DFT results

optB88-vdW run on Bi2SbS [R-3m] finished: density of states within about 0.2 eV of the Fermi energy = 0.572 states/eV per atom, mean Fermi speed = 9.095 10⁵ m/s
r2SCAN+rVV10 run on ZrMo2Te6 [P-31m] finished: density of states within about 0.2 eV of the Fermi energy = 0.508 states/eV per atom
PBEsol run on ZrAl3-type InPd₃, +2% [001] uniaxial strain finished: density of states within about 0.2 eV of the Fermi energy = 0.483 states/eV per atom, elastic strain energy = 1.420 meV per atom, applied uniaxial stress (σ > 0 for tension) = 1.471 GPa
WC run on Nb3N [P-6m2] finished: density of states within about 0.2 eV of the Fermi energy = 0.740 states/eV per atom, mean Fermi speed = 3.904 10⁵ m/s
LDA run on Co₂SiZn₂ [P3̄m1] finished: density of states within about 0.2 eV of the Fermi energy = 0.569 states/eV per atom
TM run on TiS [P-6m2] finished: density of states within about 0.2 eV of the Fermi energy = 0.165 states/eV per atom, mean Fermi speed = 2.301 10⁵ m/s
r2SCAN run on Au₂MgSnZn [P3m1] (remark: doubtful) finished: density of states within about 0.2 eV of the Fermi energy = 0.240 states/eV per atom
LDA run on Mo₃N₄Ti [P3̄m1] (remark: doubtful: the average over energy may be far from the value at the Fermi level itself, and can even change the other way) finished: density of states within about 0.2 eV of the Fermi energy = 0.411 states/eV per atom
PBEsol run on Cu₄RuTi [F4̄3m], with the lattice vectors of TiAgCu₄ finished: density of states within about 0.2 eV of the Fermi energy = 1.111 states/eV per atom, isotropically averaged Drude plasma energy = 2.343 eV, mean ρ0 × λ over crystal directions = 16.14 10⁻¹⁶ Ω m²
vdW-DF2 run on WAg2Cu [I4/mmm], on the lattice of WRh2Cu finished: density of states within about 0.2 eV of the Fermi energy = 0.739 states/eV per atom, mean Fermi speed = 2.852 10⁵ m/s
r2SCAN run on CSi₇ [P4̄m2], ε_biax = -2.4% in the (110) plane finished: density of states within about 0.2 eV of the Fermi energy = 0.031 states/eV per atom, elastic strain energy = 14.04 meV per atom, average in-plane stress (tensile positive) = -5.536 GPa
r2SCAN run on Lu₂SbTe [R3m], with the lattice vectors of Y₂SbTe finished: density of states within about 0.2 eV of the Fermi energy = 0.577 states/eV per atom, mean Fermi speed = 3.623 10⁵ m/s, isotropically averaged Drude plasma energy = 2.793 eV, Drude ħω_p (ab-plane component) = 3.303 eV, c-axis unscreened plasma energy = 1.259 eV, mean ρ0 × λ over crystal directions = 25.43 10⁻¹⁶ Ω m²
LDA run on ordered Zr₀.₅Hf₀.₅N [P6̄m2] finished: density of states within about 0.2 eV of the Fermi energy = 0.252 states/eV per atom
r2SCAN run on LaAg2SnGe [I4mm] finished: density of states within about 0.2 eV of the Fermi energy = 0.235 states/eV per atom, isotropically averaged Drude plasma energy = 3.986 eV, Drude ħω_p (ab-plane component) = 4.170 eV, c-axis unscreened plasma energy = 3.591 eV, mean ρ0 × λ over crystal directions = 24.71 10⁻¹⁶ Ω m², (ρλ)_ab = 24.21 10⁻¹⁶ Ω m²
HISS run on CuLiMgSn [F4̄3m] finished: density of states within about 0.2 eV of the Fermi energy = 0.131 states/eV per atom, modulus of rigidity (Hill average) = 35.09 GPa, VRH Young's modulus = 88.27 GPa, second-order elastic constant C11 = 80.46 GPa, second-order elastic constant C12 = 50.87 GPa, second-order elastic constant C44 = 61.76 GPa
rVV10 run on S₂V [R3m], -2.4% [11̄00] uniaxial strain finished: density of states within about 0.2 eV of the Fermi energy = 0.461 states/eV per atom, mean Fermi speed = 1.671 10⁵ m/s, spin polarization near the Fermi level = -55.04 %, largest local spin magnetic moment μ_spin = 0.768 μB, elastic strain energy = 4.700 meV per atom, applied uniaxial stress (σ > 0 for tension) = -3.629 GPa